Calculated properties

Calculations on the (11-23) surface plane of trigonal LiNbO<sub>3</sub> with r²SCAN yield an E<sub>surf</sub> of 1.18 J/m².
Calculations on 3R-CuFeO<sub>2</sub> (temperature: 300) with Boltzmann equation in the hybrid HSE06 yield an average phonon linewidth-to-frequency ratio at 300 K from the Boltzmann transport equation with HSE06 of 1.89 % and a fractional contribution of the wave-like channel to κ<sub>ph</sub> at T = 300 K (BTE, HSE06 force constants) of 0.74 %.
Calculations on Ba13O12 in I4/m with r2SCAN, from the optical spectrum yield a plasma frequency of the conduction electrons of 2.04 eV.
Calculations on the (010) surface of Hg2WO4 in C2/c with r2SCAN+U yield an ionization potential (IP) of 7.07 eV.
With r²SCAN, we obtain for AlSc<sub>7</sub> in P-6m2 a largest local moment of 0.33 Bohr magnetons, a volume magnetization μ<sub>0M</sub> of 0.19 T, a magnitude of the spin polarisation P at the Fermi energy of 3 % and an energy gain of the FM state over the most stable alternative spin configuration of 10 meV per magnetic atom.
Calculations on HgF2 in Fm-3m with HSE06 yield a calculated smallest valence-to-conduction band separation at the same k-point of 2.90 eV.
With HSE06, we obtain for Dy<sub>3</sub>O<sub>6</sub>Y in Ia-3 a V/N of 14.8 Å^3/atom.
Calculations on the (201) surface of Sc2Cu2In in P4/mbm with r²SCAN yield an E<sub>surf</sub> of 1.34 J/m².
With r²SCAN, we obtain for PtIrTeSe3 in Pnma a V/N of 23.4 Å^3/atom.
With HSE06, we obtain for Al6WO12 in P1 a V/N of 9.3 Å^3/atom.
With r²SCAN, we obtain for CaLa<sub>2</sub>O<sub>4</sub> in I-42d a magnetic moment of 0.00 Bohr magnetons per atom.
With HSE06, we obtain for Ca2Nb2O7 in P21 a calculated smallest valence-to-conduction band separation at the same k-point of 4.61 eV.
With r²SCAN, we obtain for the (011) surface plane of Mo<sub>5</sub>O<sub>8</sub>Sn in P2<sub>1</sub>/c an E<sub>surf</sub> of 0.82 J/m².
With Boltzmann equation in r2SCAN, we obtain for C<sub>7</sub>Y<sub>4</sub> in P2<sub>1</sub>/c a relative coherence contribution to the lattice thermal conductivity at 300 K (BTE, r2SCAN) of 6.48 % and a mean fractional phonon linewidth at T = 300 K from r²SCAN Boltzmann transport calculations of 1.45 %.
Calculations on AgCa<sub>2</sub>O<sub>3</sub> in P-1 with r2SCAN with independent particles and HSE06's gap, where absorption reaches 1 per μm (remark: by direct transitions alone, 0.08 eV above the indirect gap) yield a photon energy at which the absorption coefficient reaches 1 μm⁻¹ of 1.32 eV.
Calculations on CsGaSi7Te12 in P1, no. 1 with PBEsol yield a magnetic moment of 0.00 Bohr magnetons per atom.
With Boltzmann equation in the hybrid HSE06, we obtain for LaO<sub>6</sub>Ta<sub>3</sub> in P6<sub>3</sub>22 (temperature: 300) a direction-averaged lattice thermal conductivity κ<sub>lat</sub> at 300 K from the HSE06 phonon BTE of 27.35 W/mK, a lattice thermal conductivity along the least conductive direction at 300 K (BTE, HSE06) of 8.02 W/mK, a κ<sub>ph</sub> anisotropy ratio (max/min, 300 K, HSE06-BTE) of 4.62, an average phonon linewidth-to-frequency ratio at 300 K from the Boltzmann transport equation with HSE06 of 0.46 % and a fractional contribution of the wave-like channel to κ<sub>ph</sub> at T = 300 K (BTE, HSE06 force constants) of 1.10 %.
Calculations on the (102) surface plane of B<sub>4</sub>BeCTi<sub>3</sub> in Amm2 with r²SCAN yield an E<sub>surf</sub> of 3.03 J/m².
With r2SCAN+U, we obtain for Ba6Mn5O15 in R32 a bulk elastic modulus of 104 GPa.
With HSE06, we obtain for MgN<sub>2</sub>Sn in P4/m a V/N of 16.3 Å^3/atom.
With r²SCAN, we obtain for C<sub>6</sub>Hf<sub>3</sub>Ta<sub>7</sub> in Pm a magnetic moment of 0.00 Bohr magnetons per atom.
Calculations on Sc6N7 in P-3m1 with r²SCAN yield a magnetic moment of 0.00 Bohr magnetons per atom.
With G₀W₀@r2SCAN, we obtain for HgLi<sub>4</sub>P<sub>2</sub> in Cc (start: r²SCAN, carriers: electrons) a m<sub>e</sub>* (G0W0, lightest direction) of 0.26 mₑ, a G0W0 electron effective mass along the heaviest direction of 2.21 mₑ, an assured conduction-band density of states effective mass in the G0W0 approximation of 0.29 mₑ, an n-type Fermi surface complexity factor N<sub>v</sub>*K* from G0W0 of 1.7 and an assured N<sub>v</sub>*K* for electrons from one-shot GW of 0.9.
With Boltzmann equation in r2SCAN, with Mg's mass set to 6, we obtain for MgNi<sub>3</sub>O<sub>7</sub> in P6<sub>3</sub> (temperature: 300, mass of: Mg, mass: 6.0) a Tr(κ<sub>ph</sub>)/3 at T = 300 K from the phonon Boltzmann equation at the r2SCAN level, with one atomic species assigned a different mass of 27.35 W/mK, a lattice thermal conductivity along the most conductive direction at 300 K (BTE, r2SCAN, atomic mass of one element changed) of 37.60 W/mK, a lattice thermal conductivity along the least conductive direction at 300 K (BTE, r2SCAN, one element's atomic mass modified) of 6.84 W/mK, a lattice thermal conductivity anisotropy κ<sub>max</sub>/κ<sub>min</sub> at 300 K with one element's mass changed (BTE, r2SCAN) of 5.49, a direction-averaged κ<sub>L</sub> at 300 K without isotope scattering (r2SCAN phonon BTE, modified atomic mass for one element) of 28.92 W/mK and an average frequency-normalised phonon broadening at 300 K from Boltzmann transport in r2SCAN with a modified mass for one element of 0.51 %.
With r²SCAN, we obtain for Ga<sub>2</sub>Ge<sub>2</sub>Ir<sub>2</sub>RuZn in Pnn2 a calculated bandgap energy of 0.08 eV.
Calculations on Sr4Ag2HgCd3V6O24 in P1 with r²SCAN yield a magnetic moment of 0.00 Bohr magnetons per atom.
With r2SCAN+rVV10, we obtain for Nb5SiSb2 in I4/mcm a magnetic moment of 0.00 Bohr magnetons per atom.
Calculations on Pd<sub>2</sub>Se<sub>3</sub>Tl in P-3m1 with r2SCAN+rVV10 yield a formation energy per atom of -0.44 eV per atom.
With HSE06, we obtain for BeBi<sub>2</sub>Cs<sub>4</sub> in R-3m a calculated smallest valence-to-conduction band separation at the same k-point of 1.43 eV and a calculated energy gap including spin-orbit interaction of 0.95 eV.
With r²SCAN, we obtain for the (11-20) surface plane of NiAs-type BiPt an E<sub>vac</sub> − E<sub>F</sub> of 4.36 eV.
Calculations on CuO<sub>3</sub>Y in Pnma with r2SCAN+U+rVV10 with independent particles and r2SCAN+U+rVV10's gap, where absorption reaches 1 per μm (remark: by direct transitions alone, 0.25 eV above the indirect gap) yield a photon energy at which the absorption coefficient reaches 1 μm⁻¹ of 0.83 eV.
With r2SCAN+rVV10, we obtain for AgAlBaCuSe<sub>4</sub> in I-4 a magnetic moment of 0.00 Bohr magnetons per atom.